{"compound": "AgHgF₄", "space_group": "I4/mcm, no. 140", "method": "DFT (r2SCAN)", "reaction energy for F₂ evolution [eV per molecule]": 3.43, "weight fraction released as F₂ in the first step [%]": 3.0}
{"compound": "SrCoF₆", "space_group": "R3̄m, no. 166", "method": "r²SCAN+U", "reaction energy for F₂ evolution [eV per molecule]": 1.42, "weight fraction released as F₂ in the first step [%]": 7.3}
{"compound": "AgF3", "space_group": "R-3c", "method": "DFT (r2SCAN)", "reaction energy for F₂ evolution [eV per molecule]": 1.06, "weight fraction released as F₂ in the first step [%]": 3.8}
{"compound": "Cs2CrF6", "space_group": "Fm-3m", "method": "r²SCAN+U", "reaction energy for F₂ evolution [eV per molecule]": 3.92, "weight fraction released as F₂ in the first step [%]": 4.4}
{"compound": "PdBF₇", "space_group": "P2₁, no. 4", "method": "DFT (r2SCAN)", "reaction energy for F₂ evolution [eV per molecule]": 1.76, "weight fraction released as F₂ in the first step [%]": 7.6}
{"compound": "Cs₂KNiF₆", "space_group": "Fm3̄m, no. 225", "method": "DFT (r2SCAN)", "reaction energy for F₂ evolution [eV per molecule]": 4.49, "weight fraction released as F₂ in the first step [%]": 4.0}
{"compound": "LiAgF₄", "space_group": "C2/c, no. 15", "method": "DFT (r2SCAN)", "reaction energy for F₂ evolution [eV per molecule]": 2.00, "weight fraction released as F₂ in the first step [%]": 10.0}
{"compound": "NaAuF6", "space_group": "R-3", "method": "DFT (r2SCAN)", "reaction energy for F₂ evolution [eV per molecule]": 1.55, "weight fraction released as F₂ in the first step [%]": 11.4}